dissociation step *RhCl(PF₃)₂ → *RhCl(PF₃) + *PF₃ on Cl/Rh(111) with 6.4 Cl atoms per nm² already on the surface, 1.57 nm² cell / harmonic transition-state theory on r²SCAN+rVV10//rev-vdW-DF2 (remark: the same calculation in rev-vdW-DF2 missed its lab check on clean surfaces' barriers; the saddle has no imaginary mode on a rigid slab; any barrier to entering the layer is left out; the saddle is mainly another motion than the bond's breaking; the slab's lower magnetic state isn't used; may be too fast, as any rise to the separated fragments isn't counted) / log10 of the reaction probability per collision from the gas (300 °C, if the layer doesn't block it): -0.1
CO₂(ads) → CO(ads) + O(ads) on Ru(101̄5) at an O precoverage of 8.9 nm⁻², 1.35 nm² cell / harmonic transition-state theory on RPBE//rev-vdW-DF2 (remark: the barrier may be too high, as the path starts above the reactants' lowest state; the layer rearranges into a higher form than its reference, and a lower one may exist; the search may have missed a lower arrangement of the layer) / log10 of the reaction probability per collision from the gas (300 °C, if the layer doesn't block it): -16.2
the reaction CH3OH* → CH2OH* + H* on Mo(110) precovered with 2.7 CH2CHCH2 per nm², 1.12 nm² cell / harmonic transition-state theory on optB88-vdW//rev-vdW-DF2 (remark: the same calculation in rev-vdW-DF2 missed its lab check on clean surfaces' barriers; any barrier to entering the layer is left out) / log10 of the reaction probability per collision from the gas (300 °C, if the layer doesn't block it): -4.2
reaction Ir(MeCp)(chd)* → Ir(cyclo[CH2CHCHCHCHCH])(MeCp)* + H* on Ir(111) precovered with 5.0 O per nm², 1.61 nm² cell, chd: 1,3-cyclohexadiene / harmonic transition-state theory on RPBE//rev-vdW-DF2 (remark: any barrier to entering the layer is left out; may be too fast, as any rise to the separated fragments isn't counted) / log10 of the reaction probability per collision from the gas (300 °C, if the layer doesn't block it): -8.2